Relaxed structures from a DFT study of Cl at the Σ17 (530)[001] symmetric tilt grain boundary in bcc W

They can include metastable forms and reference structures, such as a clean host or a free molecule. Learned potentials proposed many of the starting structures, and made any amorphous part.

A slab (1 Cl and 144 W atoms), relaxed in r2SCAN with the first 24 atoms held:
145
Lattice="9.507 0 0 4.7535 9.2391 0 0 0 38.44" pbc="T T F"
W 2.661 2.336 17.251
W 5.83 2.336 17.251
W 8.999 2.336 17.251
W 1.019 0.169 17.602
W 4.188 0.169 17.602
W 7.357 0.169 17.602
W 4.591 7.15 18.475
W 7.76 7.15 18.475
W 10.929 7.15 18.475
W 3.037 4.914 18.672
W 6.206 4.914 18.672
W 9.375 4.914 18.672
W 2.245 0.295 19.765
W 5.414 0.295 19.765
W 8.583 0.295 19.765
W 3.799 2.53 19.961
W 6.968 2.53 19.961
W 10.137 2.53 19.961
W 4.98 4.788 20.835
W 8.149 4.788 20.835
W 11.318 4.788 20.835
W 6.623 6.956 21.186
W 9.792 6.956 21.186
W 12.961 6.956 21.186
W 5.916 8.727 6.493
W 9.086 8.727 6.493
W 12.254 8.727 6.493
W 4.33 6.712 6.923
W 7.498 6.712 6.923
W 10.667 6.712 6.923
W 2.744 4.535 7.465
W 5.913 4.535 7.465
W 9.082 4.535 7.465
W 4.328 2.367 7.945
W 7.497 2.367 7.945
W 10.666 2.367 7.945
W 2.745 0.177 8.448
W 5.914 0.177 8.448
W 9.083 0.177 8.448
W 5.918 7.214 9.055
W 9.087 7.214 9.055
W 12.256 7.214 9.055
W 4.333 5.045 9.564
W 7.502 5.045 9.564
W 10.671 5.045 9.564
W 2.749 2.863 10.088
W 5.918 2.863 10.088
W 9.087 2.863 10.088
W 1.16 0.7 10.65
W 4.329 0.7 10.65
W 7.498 0.7 10.65
W 4.333 7.774 11.204
W 7.502 7.774 11.204
W 10.671 7.774 11.204
W 5.92 5.592 11.751
W 9.089 5.592 11.751
W 12.258 5.592 11.751
W 4.335 3.422 12.266
W 7.504 3.422 12.266
W 10.673 3.422 12.266
W 2.748 1.258 12.831
W 5.917 1.258 12.831
W 9.086 1.258 12.831
W 5.918 8.315 13.364
W 9.087 8.315 13.364
W 12.256 8.315 13.364
W 4.341 6.147 13.919
W 7.511 6.147 13.919
W 10.679 6.147 13.919
W 2.758 3.967 14.444
W 5.927 3.967 14.444
W 9.096 3.967 14.444
W 1.144 1.806 14.996
W 4.313 1.806 14.996
W 7.482 1.806 14.996
W 7.479 8.846 15.523
W 10.648 8.846 15.523
W 13.817 8.846 15.523
W 5.979 6.7 16.122
W 9.148 6.7 16.122
W 12.317 6.7 16.122
W 4.413 4.497 16.567
W 7.582 4.497 16.567
W 10.751 4.497 16.567
W 5.206 9.117 21.869
W 8.375 9.117 21.87
W 11.544 9.117 21.869
W 2.019 2.081 22.314
W 5.188 2.081 22.314
W 8.357 2.081 22.314
W 3.517 4.227 22.914
W 6.686 4.227 22.914
W 9.855 4.227 22.914
W 5.106 6.427 23.439
W 8.274 6.426 23.441
W 11.444 6.426 23.44
W 6.72 8.588 23.993
W 9.889 8.588 23.992
W 13.058 8.589 23.994
W 3.55 1.53 24.519
W 6.719 1.53 24.518
W 9.888 1.529 24.517
W 1.958 3.697 25.072
W 5.126 3.697 25.072
W 8.295 3.697 25.072
W 3.541 5.88 25.606
W 6.708 5.88 25.607
W 9.879 5.88 25.604
W 5.128 8.044 26.168
W 8.297 8.045 26.169
W 11.466 8.045 26.169
W 1.96 0.978 26.688
W 5.128 0.977 26.687
W 8.296 0.978 26.689
W 3.542 3.159 27.237
W 6.708 3.159 27.235
W 9.879 3.157 27.23
W 5.121 5.323 27.784
W 8.287 5.321 27.784
W 11.463 5.321 27.784
W 6.711 7.488 28.349
W 9.88 7.487 28.344
W 13.048 7.487 28.349
W 0.372 0.43 28.865
W 3.543 0.43 28.874
W 6.708 0.43 28.873
W 1.963 2.607 29.387
W 5.125 2.6 29.389
W 8.287 2.607 29.387
W 3.539 4.801 30.001
W 6.703 4.801 29.998
W 9.875 4.8 29.969
W 5.122 6.992 30.496
W 8.292 6.99 30.482
W 11.458 6.992 30.482
W 6.709 9.146 30.971
W 13.04 9.146 30.969
W 9.873 9.151 30.969
W 3.525 2.103 31.518
W 6.72 2.103 31.517
W 9.875 2.065 31.463
W 5.125 4.094 31.949
W 11.41 4.144 32.003
W 8.343 4.152 32.003
Cl 9.876 4.973 33.791

A slab (1 Cl and 143 W atoms), relaxed in r2SCAN with the first 24 atoms held:
144
Lattice="9.507 0 0 4.7535 9.2391 0 0 0 38.44" pbc="T T F"
W 2.661 2.336 17.251
W 5.83 2.336 17.251
W 8.999 2.336 17.251
W 1.019 0.169 17.602
W 4.188 0.169 17.602
W 7.357 0.169 17.602
W 4.591 7.15 18.475
W 7.76 7.15 18.475
W 10.929 7.15 18.475
W 3.037 4.914 18.672
W 6.206 4.914 18.672
W 9.375 4.914 18.672
W 2.245 0.295 19.765
W 5.414 0.295 19.765
W 8.583 0.295 19.765
W 3.799 2.53 19.961
W 6.968 2.53 19.961
W 10.137 2.53 19.961
W 4.98 4.788 20.835
W 8.149 4.788 20.835
W 11.318 4.788 20.835
W 6.623 6.956 21.186
W 9.792 6.956 21.186
W 12.961 6.956 21.186
W 5.917 8.728 6.493
W 9.086 8.727 6.493
W 12.255 8.727 6.493
W 4.33 6.713 6.923
W 7.499 6.713 6.923
W 10.668 6.713 6.923
W 2.744 4.535 7.465
W 5.913 4.535 7.465
W 9.082 4.535 7.465
W 4.328 2.368 7.945
W 7.497 2.368 7.945
W 10.666 2.368 7.945
W 2.745 0.178 8.448
W 5.914 0.178 8.448
W 9.083 0.178 8.448
W 5.918 7.214 9.056
W 9.087 7.214 9.056
W 12.256 7.214 9.056
W 4.333 5.045 9.565
W 7.502 5.045 9.565
W 10.671 5.045 9.565
W 2.749 2.864 10.089
W 5.918 2.864 10.089
W 9.087 2.864 10.089
W 1.16 0.7 10.65
W 4.329 0.7 10.65
W 7.498 0.7 10.65
W 4.333 7.774 11.204
W 7.502 7.774 11.204
W 10.671 7.774 11.204
W 5.92 5.593 11.752
W 9.089 5.593 11.752
W 12.258 5.593 11.752
W 4.335 3.422 12.267
W 7.505 3.422 12.267
W 10.674 3.422 12.267
W 2.748 1.258 12.831
W 5.917 1.258 12.831
W 9.086 1.258 12.831
W 5.918 8.315 13.364
W 9.087 8.315 13.364
W 12.256 8.315 13.364
W 4.342 6.148 13.919
W 7.511 6.148 13.919
W 10.68 6.147 13.919
W 2.758 3.968 14.444
W 5.927 3.968 14.444
W 9.096 3.968 14.444
W 1.144 1.806 14.996
W 4.313 1.806 14.996
W 7.482 1.806 14.996
W 7.479 8.846 15.523
W 10.648 8.846 15.523
W 13.817 8.846 15.523
W 5.98 6.7 16.122
W 9.148 6.7 16.123
W 12.318 6.7 16.122
W 4.414 4.498 16.567
W 7.582 4.497 16.567
W 10.752 4.498 16.567
W 5.206 9.117 21.869
W 8.375 9.117 21.87
W 11.544 9.117 21.868
W 2.019 2.081 22.313
W 5.187 2.081 22.315
W 8.357 2.081 22.317
W 3.518 4.228 22.915
W 6.687 4.225 22.913
W 9.856 4.227 22.915
W 5.107 6.426 23.441
W 8.274 6.426 23.44
W 11.443 6.426 23.44
W 6.72 8.59 23.993
W 9.888 8.588 23.992
W 13.059 8.587 23.994
W 3.55 1.528 24.519
W 6.719 1.528 24.515
W 9.89 1.528 24.517
W 1.959 3.696 25.068
W 5.125 3.699 25.072
W 8.296 3.699 25.074
W 3.539 5.876 25.61
W 6.711 5.879 25.6
W 9.883 5.88 25.61
W 5.13 8.041 26.168
W 8.297 8.039 26.168
W 11.466 8.044 26.167
W 1.959 0.979 26.694
W 5.127 0.976 26.683
W 8.297 0.977 26.685
W 3.535 3.15 27.236
W 6.708 3.156 27.226
W 9.884 3.152 27.229
W 5.111 5.322 27.783
W 8.3 5.318 27.793
W 11.461 5.313 27.787
W 6.707 7.483 28.344
W 9.882 7.493 28.349
W 13.047 7.489 28.35
W 0.375 0.426 28.864
W 3.535 0.428 28.867
W 6.707 0.429 28.862
W 1.958 2.628 29.433
W 5.12 2.597 29.388
W 8.293 2.6 29.384
W 3.555 4.792 29.979
W 6.731 4.81 29.95
W 9.891 4.802 29.98
W 11.463 6.99 30.447
W 5.129 6.975 30.5
W 8.307 6.995 30.5
W 6.695 9.164 30.97
W 9.862 9.185 30.983
W 13.05 9.16 30.975
W 3.525 2.039 31.513
W 6.694 2.089 31.459
W 9.813 2.075 31.455
W 8.215 4.2 31.895
W 5.134 4.11 31.968
Cl 3.59 3.318 33.663

A slab (1 Cl and 144 W atoms), relaxed in r2SCAN with the first 24 atoms held:
145
Lattice="9.507 0 0 4.7535 9.2391 0 0 0 38.44" pbc="T T F"
W 2.661 2.336 17.251
W 5.83 2.336 17.251
W 8.999 2.336 17.251
W 1.019 0.169 17.602
W 4.188 0.169 17.602
W 7.357 0.169 17.602
W 4.591 7.15 18.475
W 7.76 7.15 18.475
W 10.929 7.15 18.475
W 3.037 4.914 18.672
W 6.206 4.914 18.672
W 9.375 4.914 18.672
W 2.245 0.295 19.765
W 5.414 0.295 19.765
W 8.583 0.295 19.765
W 3.799 2.53 19.961
W 6.968 2.53 19.961
W 10.137 2.53 19.961
W 4.98 4.788 20.835
W 8.149 4.788 20.835
W 11.318 4.788 20.835
W 6.623 6.956 21.186
W 9.792 6.956 21.186
W 12.961 6.956 21.186
Cl 5.914 0.337 4.641
W 9.135 8.767 6.434
W 12.202 8.758 6.433
W 5.916 8.709 6.488
W 4.316 6.718 6.92
W 7.511 6.719 6.921
W 10.667 6.68 6.975
W 2.747 4.522 7.467
W 5.911 4.528 7.468
W 9.078 4.523 7.468
W 10.667 2.369 7.942
W 4.33 2.367 7.955
W 7.496 2.369 7.955
W 2.741 0.179 8.439
W 9.083 0.178 8.436
W 5.913 0.177 8.467
W 5.917 7.216 9.048
W 9.078 7.224 9.05
W 12.262 7.223 9.05
W 4.335 5.047 9.563
W 7.5 5.047 9.564
W 10.671 5.047 9.572
W 2.749 2.866 10.088
W 5.918 2.865 10.093
W 9.086 2.864 10.088
W 1.159 0.701 10.653
W 4.325 0.698 10.653
W 7.501 0.698 10.653
W 4.334 7.776 11.201
W 7.499 7.776 11.202
W 10.67 7.774 11.207
W 9.087 5.596 11.749
W 12.258 5.595 11.749
W 5.92 5.594 11.751
W 4.335 3.424 12.269
W 7.504 3.424 12.268
W 10.673 3.422 12.269
W 2.746 1.259 12.83
W 5.917 1.258 12.833
W 9.086 1.258 12.831
W 5.918 8.315 13.365
W 9.087 8.315 13.365
W 12.256 8.315 13.365
W 4.341 6.148 13.919
W 7.51 6.148 13.919
W 10.679 6.147 13.92
W 2.758 3.967 14.444
W 5.927 3.967 14.445
W 9.096 3.968 14.443
W 1.144 1.806 14.998
W 4.313 1.805 14.996
W 7.482 1.806 14.997
W 7.478 8.846 15.523
W 10.647 8.846 15.523
W 13.816 8.846 15.523
W 5.98 6.7 16.123
W 9.148 6.7 16.123
W 12.318 6.7 16.123
W 4.413 4.497 16.567
W 7.582 4.497 16.567
W 10.751 4.497 16.567
W 5.206 9.117 21.87
W 8.375 9.117 21.87
W 11.544 9.117 21.87
W 2.018 2.081 22.315
W 5.187 2.081 22.315
W 8.356 2.081 22.315
W 3.518 4.226 22.914
W 6.686 4.226 22.914
W 9.855 4.226 22.914
W 5.106 6.425 23.441
W 8.275 6.425 23.441
W 11.444 6.425 23.441
W 6.72 8.587 23.993
W 9.889 8.587 23.993
W 13.058 8.587 23.993
W 3.55 1.528 24.518
W 6.718 1.528 24.518
W 9.887 1.528 24.518
W 1.957 3.696 25.073
W 5.126 3.696 25.073
W 8.295 3.696 25.073
W 3.54 5.877 25.606
W 6.709 5.877 25.606
W 9.878 5.877 25.606
W 5.128 8.042 26.171
W 8.297 8.042 26.171
W 11.466 8.042 26.171
W 1.959 0.973 26.686
W 5.128 0.973 26.686
W 8.297 0.973 26.686
W 3.541 3.155 27.233
W 6.71 3.154 27.233
W 9.879 3.155 27.233
W 5.121 5.32 27.787
W 8.29 5.32 27.787
W 11.459 5.32 27.787
W 6.711 7.483 28.349
W 9.88 7.483 28.349
W 13.049 7.483 28.349
W 0.372 0.426 28.873
W 3.541 0.426 28.873
W 6.71 0.426 28.873
W 1.957 2.595 29.381
W 5.126 2.595 29.381
W 8.294 2.595 29.381
W 3.537 4.797 29.989
W 6.706 4.797 29.989
W 9.875 4.797 29.989
W 5.12 6.987 30.492
W 8.289 6.987 30.492
W 11.458 6.987 30.492
W 6.705 9.155 30.972
W 9.874 9.155 30.972
W 13.043 9.155 30.972
W 3.537 2.093 31.514
W 6.706 2.093 31.514
W 9.875 2.093 31.514
W 5.124 4.108 31.944
W 8.293 4.108 31.944
W 11.462 4.108 31.944

A slab (1 Cl and 143 W atoms), relaxed in r2SCAN with the first 24 atoms held:
144
Lattice="9.507 0 0 4.7535 9.2391 0 0 0 38.44" pbc="T T F"
W 2.661 2.336 17.251
W 5.83 2.336 17.251
W 8.999 2.336 17.251
W 1.019 0.169 17.602
W 4.188 0.169 17.602
W 7.357 0.169 17.602
W 4.591 7.15 18.475
W 7.76 7.15 18.475
W 10.929 7.15 18.475
W 3.037 4.914 18.672
W 6.206 4.914 18.672
W 9.375 4.914 18.672
W 2.245 0.295 19.765
W 5.414 0.295 19.765
W 8.583 0.295 19.765
W 3.799 2.53 19.961
W 6.968 2.53 19.961
W 10.137 2.53 19.961
W 4.98 4.788 20.835
W 8.149 4.788 20.835
W 11.318 4.788 20.835
W 6.623 6.956 21.186
W 9.792 6.956 21.186
W 12.961 6.956 21.186
Cl 10.668 4.737 5.432
W 5.919 8.755 6.505
W 9.062 8.752 6.498
W 12.282 8.751 6.496
W 4.341 6.732 6.929
W 7.491 6.732 6.928
W 10.672 6.781 6.857
W 2.765 4.496 7.429
W 9.063 4.499 7.43
W 5.915 4.538 7.478
W 4.324 2.369 7.947
W 7.504 2.372 7.949
W 10.668 2.299 7.951
W 2.752 0.173 8.47
W 5.916 0.176 8.461
W 9.08 0.174 8.471
W 9.091 7.202 9.04
W 12.253 7.202 9.041
W 5.918 7.213 9.057
W 10.672 5.038 9.539
W 4.339 5.041 9.571
W 7.497 5.041 9.571
W 2.753 2.869 10.087
W 5.92 2.864 10.097
W 9.085 2.87 10.087
W 1.162 0.702 10.655
W 4.333 0.698 10.655
W 7.497 0.698 10.655
W 4.333 7.773 11.207
W 7.505 7.773 11.207
W 10.672 7.767 11.198
W 9.092 5.591 11.744
W 12.257 5.59 11.744
W 5.921 5.593 11.75
W 4.335 3.422 12.269
W 7.506 3.422 12.269
W 10.674 3.424 12.263
W 2.748 1.258 12.831
W 5.917 1.258 12.833
W 9.086 1.258 12.83
W 5.918 8.312 13.364
W 9.088 8.313 13.364
W 12.255 8.312 13.364
W 4.34 6.146 13.92
W 7.512 6.147 13.919
W 10.68 6.146 13.919
W 2.758 3.968 14.443
W 5.928 3.968 14.443
W 9.097 3.968 14.442
W 1.145 1.805 14.995
W 4.313 1.805 14.997
W 7.483 1.805 14.997
W 7.479 8.845 15.523
W 10.648 8.845 15.523
W 13.817 8.846 15.523
W 5.98 6.7 16.123
W 9.149 6.699 16.122
W 12.317 6.7 16.122
W 4.413 4.497 16.567
W 7.582 4.497 16.567
W 10.751 4.497 16.566
W 5.206 9.117 21.87
W 8.375 9.116 21.87
W 11.544 9.118 21.869
W 2.019 2.081 22.313
W 5.187 2.08 22.315
W 8.357 2.08 22.315
W 3.518 4.227 22.915
W 6.687 4.225 22.914
W 9.855 4.228 22.915
W 5.107 6.425 23.442
W 8.273 6.425 23.441
W 11.444 6.426 23.441
W 6.719 8.588 23.993
W 9.888 8.585 23.992
W 13.058 8.586 23.993
W 3.55 1.528 24.518
W 6.719 1.528 24.516
W 9.889 1.528 24.517
W 1.957 3.696 25.068
W 5.125 3.697 25.071
W 8.294 3.697 25.071
W 3.537 5.875 25.61
W 6.708 5.878 25.603
W 9.879 5.877 25.612
W 5.13 8.04 26.168
W 8.296 8.037 26.165
W 11.466 8.043 26.167
W 1.958 0.976 26.692
W 5.128 0.974 26.681
W 8.297 0.974 26.682
W 3.535 3.152 27.233
W 6.709 3.158 27.23
W 9.883 3.151 27.23
W 5.111 5.318 27.787
W 8.301 5.319 27.789
W 11.459 5.317 27.789
W 6.71 7.477 28.347
W 9.88 7.49 28.351
W 13.046 7.487 28.351
W 0.376 0.424 28.862
W 3.536 0.423 28.861
W 6.709 0.428 28.866
W 1.954 2.631 29.411
W 5.123 2.591 29.377
W 8.295 2.593 29.378
W 3.53 4.795 29.991
W 6.703 4.785 29.989
W 9.881 4.796 29.984
W 5.119 7.001 30.494
W 8.292 6.999 30.494
W 11.46 6.991 30.453
W 6.704 9.174 30.971
W 9.869 9.167 30.981
W 13.046 9.17 30.98
W 3.577 2.074 31.446
W 6.706 2.086 31.483
W 9.834 2.076 31.452
W 5.144 4.13 31.916
W 8.263 4.129 31.914

A slab (144 W atoms), relaxed in r2SCAN with the first 24 atoms held:
144
Lattice="9.507 0 0 4.7535 9.2391 0 0 0 38.44" pbc="T T F"
W 2.661 2.336 17.251
W 5.83 2.336 17.251
W 8.999 2.336 17.251
W 1.019 0.169 17.602
W 4.188 0.169 17.602
W 7.357 0.169 17.602
W 4.591 7.15 18.475
W 7.76 7.15 18.475
W 10.929 7.15 18.475
W 3.037 4.914 18.672
W 6.206 4.914 18.672
W 9.375 4.914 18.672
W 2.245 0.295 19.765
W 5.414 0.295 19.765
W 8.583 0.295 19.765
W 3.799 2.53 19.961
W 6.968 2.53 19.961
W 10.137 2.53 19.961
W 4.98 4.788 20.835
W 8.149 4.788 20.835
W 11.318 4.788 20.835
W 6.623 6.956 21.186
W 9.792 6.956 21.186
W 12.961 6.956 21.186
W 10.666 3.978 5.676
W 9.098 8.713 6.479
W 12.247 8.711 6.477
W 5.919 8.779 6.493
W 4.327 6.746 6.895
W 7.505 6.746 6.897
W 10.671 6.661 6.852
W 2.771 4.533 7.438
W 9.058 4.533 7.441
W 5.915 4.554 7.516
W 10.668 2.353 7.777
W 4.331 2.347 7.965
W 7.498 2.348 7.965
W 5.915 0.163 8.449
W 9.079 0.175 8.45
W 2.754 0.177 8.451
W 5.918 7.234 9.046
W 12.261 7.21 9.049
W 9.082 7.21 9.051
W 10.672 5.039 9.579
W 4.353 5.059 9.585
W 7.482 5.058 9.587
W 2.761 2.87 10.089
W 5.92 2.853 10.095
W 9.078 2.871 10.087
W 1.162 0.713 10.635
W 4.332 0.7 10.652
W 7.498 0.7 10.652
W 4.334 7.781 11.201
W 7.503 7.781 11.2
W 10.672 7.771 11.197
W 5.922 5.593 11.744
W 9.088 5.596 11.756
W 12.264 5.596 11.756
W 4.336 3.421 12.27
W 7.507 3.42 12.27
W 10.674 3.42 12.266
W 2.748 1.257 12.829
W 5.918 1.257 12.83
W 9.087 1.258 12.828
W 5.919 8.314 13.359
W 9.089 8.316 13.364
W 12.256 8.315 13.363
W 4.34 6.149 13.92
W 7.514 6.149 13.919
W 10.68 6.147 13.916
W 2.757 3.966 14.443
W 5.929 3.97 14.444
W 9.098 3.967 14.443
W 1.145 1.803 14.995
W 4.314 1.805 14.996
W 7.484 1.805 14.996
W 7.48 8.846 15.523
W 10.648 8.845 15.522
W 13.818 8.846 15.522
W 5.979 6.702 16.127
W 9.147 6.699 16.121
W 12.318 6.7 16.121
W 4.413 4.498 16.567
W 7.581 4.497 16.567
W 10.751 4.498 16.564
W 5.206 9.116 21.87
W 8.375 9.116 21.87
W 11.544 9.118 21.868
W 2.019 2.081 22.313
W 5.187 2.08 22.315
W 8.357 2.081 22.315
W 3.518 4.227 22.915
W 6.687 4.225 22.914
W 9.855 4.228 22.915
W 5.107 6.426 23.442
W 8.273 6.425 23.441
W 11.444 6.426 23.44
W 6.719 8.589 23.993
W 9.888 8.585 23.993
W 13.058 8.586 23.993
W 3.55 1.528 24.518
W 6.719 1.528 24.516
W 9.889 1.528 24.517
W 1.957 3.696 25.068
W 5.125 3.698 25.071
W 8.294 3.698 25.071
W 3.537 5.876 25.61
W 6.708 5.878 25.604
W 9.878 5.877 25.612
W 5.13 8.04 26.168
W 8.296 8.038 26.165
W 11.466 8.044 26.167
W 1.958 0.976 26.692
W 5.128 0.974 26.681
W 8.297 0.974 26.682
W 3.535 3.152 27.233
W 6.709 3.158 27.23
W 9.883 3.152 27.23
W 5.111 5.319 27.787
W 8.301 5.319 27.79
W 11.459 5.317 27.789
W 6.709 7.477 28.347
W 9.88 7.491 28.351
W 13.046 7.488 28.351
W 0.376 0.425 28.862
W 3.536 0.423 28.861
W 6.709 0.429 28.866
W 1.954 2.631 29.411
W 5.123 2.592 29.377
W 8.295 2.593 29.379
W 3.53 4.796 29.991
W 6.703 4.786 29.99
W 9.881 4.797 29.985
W 5.119 7.002 30.494
W 8.292 7 30.494
W 11.46 6.992 30.453
W 6.704 9.174 30.972
W 9.869 9.168 30.981
W 13.046 9.171 30.98
W 3.577 2.075 31.446
W 6.706 2.087 31.484
W 9.833 2.077 31.452
W 5.143 4.131 31.916
W 8.264 4.13 31.915
